Task: estimate the WC result for Al<sub>2</sub>S<sub>3</sub> [I4<sub>1</sub>md, no. 109] (in the unit cell of Al<sub>2</sub>Se<sub>3</sub>) (remark: doubtful).
Answer: hole mass (harmonic mean over directions) 1.234 m_e

Q: What does MS0 give for Pb<sub>3</sub>SnSe<sub>2</sub>Te<sub>2</sub> [P4mm, no. 99]?
A: The hole mass (harmonic mean over directions) is 0.119 m_e.

Q: What does PBEsol give for BaSrLaTaO<sub>6</sub> [Cm, no. 8] (uniaxial strain ∥ [001]: -3%) (remark: doubtful)?
A: The hole mass (harmonic mean over directions) is 3.532 m_e.

Q: What does vdW-DF2 give for Ca<sub>2</sub>CdZnSe<sub>4</sub> [I-42m, no. 121]?
A: The hole mass (harmonic mean over directions) is 2.028 m_e.

Q: What does rVV10 give for FeN<sub>3</sub>O<sub>3</sub>Br [P6<sub>3</sub>mc, no. 186] (at 2 gigapascals) (remark: doubtful)?
A: The hole mass (harmonic mean over directions) is 2.539 m_e.

Q: What does HLE16 give for BN [P-6m2, no. 187] (uniaxially strained by +3% along [1-100], zero transverse strain) (remark: doubtful)?
A: The hole mass (harmonic mean over directions) is 1.928 m_e.

Task: estimate the LDA result for Sn<sub>4</sub>TeS<sub>7</sub> [P3m1, no. 156].
Answer: hole mass (harmonic mean over directions) 0.470 m_e, shear modulus (Hill average) 22.95 GPa, Young's modulus (Hill average) 57.19 GPa, elastic constant C11 126.4 GPa and elastic constant C12 34.56 GPa

Task: estimate the rVV10 result for C<sub>4</sub>H<sub>6</sub>N<sub>6</sub>O<sub>3</sub> [C2/c, no. 15] (biaxially strained by -2.4% in the (001) plane).
Answer: hole mass (harmonic mean over directions) 3.208 m_e, energy relative to the unstrained cell 1.733 meV/atom and mean in-plane stress, positive in tension -1.232 GPa